Task: estimate the PBEsol result for a neutral copper monovacancy in SrCu4As2 [P42/mnm, No. 136] (calculated in a cell of 28 atoms).
Answer: DOS within ~0.4 eV of E_F 0.269 states/eV per atom

Q: What does HSEsol give for copper on the nickel site in CoNi2Al4 [R-3m, No. 166] (1 of 8 replaced)?
A: The DOS within ~0.4 eV of E_F is 0.194 states/eV per atom.

Task: estimate the r2SCAN result for a neutral carbon monovacancy (next to 6 Ta) in Zr2Ta2MoC5 [C2/m, No. 12] (calculated in a cell of 30 atoms).
Answer: DOS within ~0.4 eV of E_F 0.286 states/eV per atom

Q: What does r2SCAN give for a neutral rhodium-on-lanthanum antisite defect in LaYRh4Si4 [P4/mmm, No. 123] (calculated in a cell of 40 atoms)?
A: The DOS within ~0.4 eV of E_F is 0.411 states/eV per atom.

Q: What does HSE06 give for a neutral strontium monovacancy in Sr2Mg4Sn3Bi [P-4m2, No. 115] (calculated in a cell of 30 atoms)?
A: The DOS within ~0.4 eV of E_F is 0.234 states/eV per atom.

Task: estimate the r²SCAN+SOC result for a neutral platinum monovacancy in BaPt2As2 [I4/mmm, No. 139] (calculated in a cell of 25 atoms).
Answer: DOS within ~0.4 eV of E_F 0.391 states/eV per atom

Task: estimate the PBEsol result for P substituting for C in Mn3ZnC [Pm-3m] (25% P).
Answer: DOS within ~0.4 eV of E_F 0.968 states/eV per atom, spin polarization near the Fermi level -18.95 %, total spin moment per cell 20.75 μ_B and maximum atom-resolved spin moment 1.729 μ_B

Task: estimate the LDA result for a neutral Al interstitial in Zr3AlS [Cmcm] (30-atom cell).
Answer: DOS within ~0.4 eV of E_F 0.657 states/eV per atom

Q: What does PBEsol give for Ag2AlTe3 [Cc]?
A: The DOS within ~0.4 eV of E_F is 0.466 states/eV per atom, the G_VRH is 9.00 GPa, the polycrystalline Young's modulus (Hill) is 25.50 GPa, the Poisson's ratio (Hill) is 0.416, the longitudinal sound speed in the polycrystalline material is 3.284 km s⁻¹ and the polycrystalline transverse sound velocity is 1.247 km s⁻¹.

Q: What does PBEsol give for tin on the antimony site (3-fold site) in BaSb3 [C2/m, No. 12] (1 of 24 replaced)?
A: The DOS within ~0.4 eV of E_F is 0.237 states/eV per atom.

Q: What does LDA give for antimony on the tin site (site 3 of 6) in Sn6GeSi5 [Pm, No. 6] (1 of 12 replaced)?
A: The DOS within ~0.4 eV of E_F is 0.204 states/eV per atom.

Task: estimate the PBEsol result for a neutral zinc-on-copper antisite defect in MnCu4ZnAl2 [P4/mmm, No. 123] (calculated in a cell of 32 atoms).
Answer: DOS within ~0.4 eV of E_F 0.369 states/eV per atom, spin polarization near the Fermi level -17.28 %, total spin moment per cell 12.27 μ_B and maximum atom-resolved spin moment 3.119 μ_B